## slab model of the monoclinic Hf$_{0.5}$Zr$_{0.5}$O$_{2}$ ($\bar{1}$11) surface (P21/c, free-standing, 5 cation layers), alternating Hf and Zr planes, 1 O per surface per 44 Å² cell replaced by 2 Cl each
one-shot HSE06 on r²SCAN+rVV10 orbitals and geometries results
remark: this method missed its lab check; the k-mesh can miss a band edge
bulk-referenced ionization potential on the side with the higher vacuum level: 8.80 eV
bulk-referenced IP of the surface with the lower vacuum energy: 8.77 eV

## solution-phase reaction C$_{2}$H$_{5}$NO$_{2}$ + [SiO$_{2}$(OH)$_{2}$]²⁻ → H$_{2}$O + [SiO(C$_{2}$H$_{3}$NO$_{2}$)(OH)$_{2}$]²⁻ (solvent: water), ligand, in any protonation state: acetohydroxamate
PBE0-D3(BJ)/SMD//B3LYP-D4 with no outer waters results
remark: not checked against measurements, and ωB97M-V/SMD's mean absolute error on binding constants is 8.1 log units
base-10 logarithm of the equilibrium constant at 25 °C: 4.2

## adsorbed HfF$_{4}$ on the hydroxylated ($\bar{1}$11) surface of monoclinic HfO$_{2}$, with 2.3 terminal and 2.3 bridging OH groups per nm², adsorbed as the whole molecule, 0.76 per square nanometre
rev-vdW-DF2//r²SCAN+rVV10 results
remark: not checked against measurements
binding energy to the surface (negative if bound): -2.94 eV

## gas-phase ion-pair formation e⁻ + SiMe2(NEtMe) → SiMe2⁻ + NEtMe⁺ (rearranged) + e⁻
ωB97M-V//ωB97X-D3(BJ) results
remark: not checked against measurements
thermochemical threshold at 0 K: 7.61 eV